{"compound": "NaGdSe2", "space_group": "R-3m", "system": "(11-20) surface, 6.2 Å film", "method": "r2SCAN", "electron affinity [eV]": 3.11}
{"compound": "Cd2Zn3S5", "space_group": "C2", "system": "(100) surface, 17.6 Å film", "method": "PBEsol", "electron affinity [eV]": 4.58}
{"compound": "alpha-cristobalite GeO₂", "space_group": "No. 92", "system": "(001) surface, film thickness 5.4 Å", "method": "PBEsol", "electron affinity [eV]": 5.90}
{"compound": "FO₃ScSr₂", "space_group": "No. 129", "system": "(100) surface, film thickness 4.0 Å", "method": "SOGGA", "electron affinity [eV]": 1.36}
{"compound": "SnGeO4", "space_group": "Pmmm", "system": "(100) surface, 7.6 Å film", "method": "r2SCAN", "electron affinity [eV]": 5.85}
{"compound": "Li2BrI", "space_group": "Cm", "system": "(010) surface, 6.5 Å film", "method": "HISS", "electron affinity [eV]": 1.67}
{"compound": "AgNO3", "space_group": "P21212", "system": "(001) surface, 10.2 Å film", "method": "LDA", "electron affinity [eV]": 4.68}
{"compound": "AuTlS₂ (gold thallium sulfide)", "space_group": "No. 127", "system": "(100) surface, film thickness 7.4 Å", "method": "r2SCAN", "electron affinity [eV]": 4.86}
{"compound": "Ag₂GeIn₂O₆", "space_group": "No. 12", "system": "(110) surface, film thickness 9.4 Å", "method": "HISS", "electron affinity [eV]": 3.42}
{"compound": "PbCdSe2", "space_group": "P63mc", "system": "(10-10) surface, 11.0 Å film", "method": "HSE06@PBE", "electron affinity [eV]": 3.76}
{"compound": "Li2HfBr6", "space_group": "P-31m", "system": "sheet, 2 layers", "method": "HSE06+D3", "electron affinity [eV]": 3.56}
{"compound": "K2Li2SnTe4", "space_group": "Fmm2", "system": "(110) surface, 13.0 Å film", "method": "HSE06", "electron affinity [eV]": 3.86}
{"compound": "Bi₂SbScTe₆", "space_group": "No. 6", "system": "two-dimensional crystal, 2-layer slab", "method": "r2SCAN+D3(BJ)", "remark": "doubtful", "electron affinity [eV]": 4.83}
{"compound": "Rb₂K₂CdP₂ (rubidium potassium cadmium phosphide)", "space_group": "No. 166", "system": "(112̄0) surface, film thickness 14.5 Å", "method": "PBEsol", "electron affinity [eV]": 2.27}
{"compound": "Bi2Te3", "space_group": "Pnma", "system": "sheet, 2 layers", "method": "r2SCAN+rVV10", "electron affinity [eV]": 4.18, "experiment": "Bi2Te3 (R-3m): electron affinity 5.2 eV"}
{"compound": "Se₃TeW₂", "space_group": "No. 6", "system": "two-dimensional crystal, 1L", "method": "LDA", "remark": "doubtful", "electron affinity [eV]": 5.38}